Simulation summary

Et2S adsorbed on α-cristobalite SiO2(101) with 4.9 single silanols per nm² (coverage 0.61 per nm², intact) was studied in r²SCAN+rVV10, where its shortest H-bond distance r(H···S), surface O-H donor equals 2.11 Å.